Simulation summary

- a-Al₂SiO₅, reaction Si-O + NH3 → Si-NH2 + H-O of one molecule with one Si-O bond, at one 1.57 Å bond picked for a low transition state, with the attacked Si bonded to 4 O, and the leaving O to 1 Si and 1 Al at an angle of 147° to the bond, at the transition state: r2SCAN+rVV10 (remark: a learned potential made the glass; other bonds change too; the attacked bond doesn't fully break) attacked-Si Bader charge 3.22 e, net atomic charge of the leaving O from Bader analysis -1.54 e, atoms-in-molecules (AIM) net charge of the molecule's nitrogen -1.51 e, net atomic charge of the transferred H from Bader analysis 0.67 e
- organosilicate glass (SiCOH) in porous form (methyl:Si = 2:3, cell formula Si₂₇C₁₈O₄₅H₅₄), reaction Si-CH3 + NH3 → Si-NH2 + CH4 of one molecule with one Si-CH3 bond, pre-reactive complex, one typical scissile bond (1.84 Å), attack at Si bearing 3 O and 1 C, leaving-group C attached to 3 H and 1 Si at 109°, 111° and 112° to the scissile bond: r2SCAN+rVV10 (remark: the glass is a bond-switching model) attacked-Si Bader charge 3.15 e, net atomic charge of the leaving C from Bader analysis -0.79 e, atoms-in-molecules (AIM) net charge of the molecule's nitrogen -1.20 e, net atomic charge of the transferred H from Bader analysis 0.38 e
- amorphous carbon-doped silicon oxide (SiCOH) with a methyl/Si molar ratio of one third (represented by Si₃₀C₁₀O₅₅H₃₀), reaction Si-O + H2O → Si-OH + H-O of one molecule with one Si-O bond, at one 1.63 Å bond picked for a low product, with the attacked Si bonded to 3 O and 1 C, and the leaving O to 2 Si at an angle of 151° to the bond, at the transition state: r2SCAN+rVV10 (remark: the glass is a bond-switching model) attacked-Si Bader charge 3.14 e, net atomic charge of the leaving O from Bader analysis -1.55 e, atoms-in-molecules (AIM) net charge of the molecule's oxygen -1.41 e, net atomic charge of the transferred H from Bader analysis 0.65 e
- amorphous silicon oxyfluoride (SiOF) whose F atomic fraction is 7% (represented by Si₃₆F₈O₆₈), reaction Si-F + H2O → Si-OH + HF of one molecule with one Si-F bond, at one 1.58 Å bond picked as typical, with the attacked Si bonded to F at 1.58, O at 1.60, O at 1.61 and O at 1.61 Å, and the leaving F to 1 Si, in the product: r2SCAN+rVV10 (remark: the glass is a bond-switching model) attacked-Si Bader charge 3.26 e, atoms-in-molecules (AIM) net charge of the molecule's oxygen -1.48 e
- amorphous SiO2 of ordinary density, built by bond switching, reaction Si-O + H2O → Si-OH + H-O of one molecule with one Si-O bond, at one 1.64 Å bond picked for a low product, with the attacked Si bonded to 4 O, and the leaving O to 2 Si at an angle of 143° to the bond, at the transition state: r2SCAN+rVV10 (remark: the glass is a bond-switching model) attacked-Si Bader charge 3.23 e, net atomic charge of the leaving O from Bader analysis -1.54 e, atoms-in-molecules (AIM) net charge of the molecule's oxygen -1.38 e, net atomic charge of the transferred H from Bader analysis 0.65 e
- amorphous SiO₂ (OH/Si = 1/6, modeled as Si₃₆O₇₅H₆), reaction Si-O + H2 → Si-H + H-O of one molecule with one Si-O bond, bare site, one Si–O bond (1.64 Å, Si–O–Si angle 120°) chosen for a low-lying TS, with 4 O around the Si to be attacked and 2 Si around the leaving O: r2SCAN+rVV10 (remark: the glass is a bond-switching model) attacked-Si Bader charge 3.26 e, net atomic charge of the leaving O from Bader analysis -1.62 e
- amorphous SiCN:H with a hydrogen content of 21 at.% (simulation cell Si₄₆N₃₂C₂₆H₂₈), reaction Si-H + H2O → Si-OH + H2 of one molecule with one Si-H bond, at one 1.49 Å bond picked for a low transition state and for a low product, with the attacked Si bonded to 1 H and 3 N, and the leaving H to 1 Si, before the molecule comes: r2SCAN+rVV10 (remark: the glass is a bond-switching model) attacked-Si Bader charge 2.97 e, net atomic charge of the leaving H from Bader analysis -0.67 e
- borophosphosilicate glass (BPSG) with 3 B and 2 P atoms per 14 Si atoms (Si₂₈B₆P₄O₇₅ cell), reaction Si-O + H2 → Si-H + H-O of one molecule with one Si-O bond, in the activated complex for reaction at Si in 4-fold O coordination, cleaving a typical 1.61 Å bond to O that links 2 Si at an angle of 137°: r2SCAN+rVV10 (remark: the glass is a bond-switching model) attacked-Si Bader charge 3.21 e, net atomic charge of the leaving O from Bader analysis -1.55 e, Bader charge of the molecule-derived attacking H -0.62 e, net atomic charge of the transferred H from Bader analysis 0.61 e
- amorphous organosilicate dielectric (SiCOH) with a CH₂ bridge fraction of 0.25 (model composition Si₃₂C₁₆O₄₈H₃₂), reaction Si-C + HF → Si-F + H-C of one molecule with one Si-C bond, unreacted host alone, ahead of attack on Si (linked to 2 O, 2 C) with C leaving (linked to 2 H, 2 Si, at 105°/109°/118° to the bond), for one representative linkage of 1.85 Å: r2SCAN+rVV10 (remark: the glass is a bond-switching model) attacked-Si Bader charge 3.05 e, net atomic charge of the leaving C from Bader analysis -1.41 e
- amorphous SiCN:H with a hydrogen content of 39 at.% (simulation cell Si₃₆N₂₂C₂₈H₅₄), reaction Si-N + NH3 → Si-NH2 + H-N of one molecule with one Si-N bond, at one 1.77 Å bond picked as typical, with the attacked Si bonded to 1 N and 3 C, and the leaving N to 3 Si at angles of 113° and 119° to the bond, in the product: r2SCAN+rVV10 (remark: the glass is a bond-switching model) attacked-Si Bader charge 2.83 e, net atomic charge of the leaving N from Bader analysis -2.12 e, atoms-in-molecules (AIM) net charge of the molecule's nitrogen -1.56 e, net atomic charge of the transferred H from Bader analysis 0.53 e
- amorphous Si4O5N2, reaction Si-N + HF → Si-F + H-N of one molecule with one Si-N bond, at one 1.73 Å bond picked as typical, with the attacked Si bonded to 2 O and 2 N, and the leaving N to 3 Si at angles of 107° and 129° to the bond, at the transition state: r2SCAN+rVV10 (remark: a learned potential made the glass; the attacked bond doesn't fully break) attacked-Si Bader charge 3.19 e, net atomic charge of the leaving N from Bader analysis -2.19 e, atoms-in-molecules (AIM) net charge of the molecule's fluorine -0.78 e, net atomic charge of the transferred H from Bader analysis 0.58 e
- SiOₓ glass (x = 1.5, simulated as Si₄₄O₆₆), reaction Si-O + H2O → Si-OH + H-O of one molecule with one Si-O bond, at one 1.64 Å bond picked for a low transition state, with the attacked Si bonded to 3 O and 1 Si, and the leaving O to 2 Si at an angle of 141° to the bond, with the molecule beside it, before it reacts: r2SCAN+rVV10 (remark: the glass is a bond-switching model) attacked-Si Bader charge 2.18 e, net atomic charge of the leaving O from Bader analysis -1.64 e, atoms-in-molecules (AIM) net charge of the molecule's oxygen -1.25 e, net atomic charge of the transferred H from Bader analysis 0.61 e
- a-La₂Si₂O₇, reaction Si-O + H2O → Si-OH + H-O of one molecule with one Si-O bond, at one 1.59 Å bond picked as typical, with the attacked Si bonded to 4 O, and the leaving O to 1 Si and 2 La at angles of 95° and 119° to the bond, before the molecule comes: r2SCAN+rVV10 (remark: a learned potential made the glass) attacked-Si Bader charge 3.22 e, net atomic charge of the leaving O from Bader analysis -1.52 e
- a-SiN:H with 20 at.% H (Si₄₄N₆₂H₂₆ model), reaction Si-H + NH3 → Si-NH2 + H2 of one molecule with one Si-H bond, at one 1.46 Å bond picked as typical, with the attacked Si bonded to 1 H and 3 N, and the leaving H to 1 Si, in the product: r2SCAN+rVV10 (remark: the glass is a bond-switching model) attacked-Si Bader charge 3.08 e, atoms-in-molecules (AIM) net charge of the molecule's nitrogen -1.72 e
- amorphous SiOCN with 11% H (modelled as Si40O40N18C10H14), reaction Si-C + NH3 → Si-NH2 + H-C of one molecule with one Si-C bond, at one 1.84 Å bond picked as typical, with the attacked Si bonded to 1 O and 3 C, and the leaving C to 2 H and 2 Si at angles of 105°, 109° and 114° to the bond, with the molecule beside it, before it reacts: r2SCAN+rVV10 (remark: the glass is a bond-switching model; other bonds change too) attacked-Si Bader charge 2.87 e, net atomic charge of the leaving C from Bader analysis -1.47 e, atoms-in-molecules (AIM) net charge of the molecule's nitrogen -1.32 e, net atomic charge of the transferred H from Bader analysis 0.46 e
- non-crystalline SiC hydrogenated to 42 at.% H (cell formula Si₄₀C₄₄H₆₀), reaction Si-Si + H2O → Si-OH + H-Si of one molecule with one Si-Si bond, at one 2.4 Å bond picked for a low transition state, with the attacked Si bonded to 3 C and 1 Si, and the leaving Si to 3 C and 1 Si at angles of 96°, 101° and 118° to the bond, before the molecule comes: r2SCAN+rVV10 (remark: the glass is a bond-switching model) attacked-Si Bader charge 2.12 e, net atomic charge of the leaving Si from Bader analysis 2.00 e
- amorphous silicon oxycarbide with 9% C and no H (modelled as Si42C10O64), reaction Si-C + H2O → Si-OH + H-C of one molecule with one Si-C bond, at one 1.89 Å bond picked as typical, with the attacked Si bonded to 3 O and 1 C, and the leaving C to 4 Si at angles of 107°, 114° and 117° to the bond, before the molecule comes: r2SCAN+rVV10 (remark: the glass is a bond-switching model) attacked-Si Bader charge 3.14 e, net atomic charge of the leaving C from Bader analysis -2.74 e
- a-Si₃N₄, reaction Si-N + H2S → Si-SH + H-N of one molecule with one Si-N bond, one typical site, d(Si–N) = 1.65 Å, ∠Si–N–Si = 129°, attacked Si coordination 4 N, leaving N coordination 2 Si, molecule not yet present: r2SCAN+rVV10 (remark: a learned potential made the glass) attacked-Si Bader charge 3.11 e, net atomic charge of the leaving N from Bader analysis -2.23 e
- a-Si:H with C_H = 10 at.% (simulation cell: H₁₂Si₁₀₈), reaction Si-H + H2O → Si-OH + H2 of one molecule with one Si-H bond, at one 1.49 Å bond picked as typical, with the attacked Si bonded to H at 1.49, H at 1.49, Si at 2.34 and Si at 2.36 Å, and the leaving H to 1 Si, before the molecule comes: r2SCAN+rVV10 (remark: a learned potential made the glass) attacked-Si Bader charge 1.34 e, net atomic charge of the leaving H from Bader analysis -0.63 e
- phosphorus-doped oxide (PSG) with 1 P per 8 Si (Si₃₂P₄O₇₄ cell), reaction Si-O + HF → Si-F + H-O of one molecule with one Si-O bond, in the product state after cleavage of one typical Si–O bond (length 1.61 Å, Si–O–Si angle 162°, Si center bound to 4 O, departing O to 2 Si): r2SCAN+rVV10 (remark: the glass is a bond-switching model) attacked-Si Bader charge 3.28 e, net atomic charge of the leaving O from Bader analysis -1.47 e, atoms-in-molecules (AIM) net charge of the molecule's fluorine -0.85 e, net atomic charge of the transferred H from Bader analysis 0.66 e
- a-Zn₂SiO₄, reaction Si-O + H2O → Si-OH + H-O of one molecule with one Si-O bond, at one 1.62 Å bond picked as typical, with the attacked Si bonded to 4 O, and the leaving O to 1 Si and 2 Zn at angles of 120° and 141° to the bond, with the molecule beside it, before it reacts: r2SCAN+rVV10 (remark: a learned potential made the glass; other bonds change too) attacked-Si Bader charge 3.23 e, net atomic charge of the leaving O from Bader analysis -1.50 e, atoms-in-molecules (AIM) net charge of the molecule's oxygen -1.28 e, net atomic charge of the transferred H from Bader analysis 0.64 e
- a-Si₂N₂O, reaction Si-N + NH3 → Si-NH2 + H-N of one molecule with one Si-N bond, at one 1.69 Å bond picked as typical, with the attacked Si bonded to 1 O and 3 N, and the leaving N to 3 Si at angles of 90° and 156° to the bond, in the product: r2SCAN+rVV10 (remark: a learned potential made the glass; other bonds change too; the attacked bond doesn't fully break) attacked-Si Bader charge 3.13 e, net atomic charge of the leaving N from Bader analysis -2.07 e, atoms-in-molecules (AIM) net charge of the molecule's nitrogen -1.64 e, net atomic charge of the transferred H from Bader analysis 0.48 e
- amorphous Si₂₈B₂₄N₅₄C₈H₁₀ cell representing SiBCN with 8 at.% H, reaction Si-N + HF → Si-F + H-N of one molecule with one Si-N bond, at one 1.74 Å bond picked as typical, with the attacked Si bonded to 4 N, and the leaving N to 1 B and 2 Si at angles of 116° and 121° to the bond, with the molecule beside it, before it reacts: r2SCAN+rVV10 (remark: the glass is a bond-switching model; other bonds change too) attacked-Si Bader charge 3.11 e, net atomic charge of the leaving N from Bader analysis -2.29 e, atoms-in-molecules (AIM) net charge of the molecule's fluorine -0.80 e, net atomic charge of the transferred H from Bader analysis 0.70 e
- SiN:H (Si-rich, amorphous, H content 13 at.%, model Si₅₂N₅₆H₁₆), reaction Si-N + NH3 → Si-NH2 + H-N of one molecule with one Si-N bond, at one 1.75 Å bond picked for a low transition state, with the attacked Si bonded to 3 N and 1 Si, and the leaving N to 1 H and 2 Si at angles of 109° and 123° to the bond, in the product: r2SCAN+rVV10 (remark: the glass is a bond-switching model; the attacked bond doesn't fully break) attacked-Si Bader charge 2.64 e, net atomic charge of the leaving N from Bader analysis -1.67 e, atoms-in-molecules (AIM) net charge of the molecule's nitrogen -1.58 e, net atomic charge of the transferred H from Bader analysis 0.44 e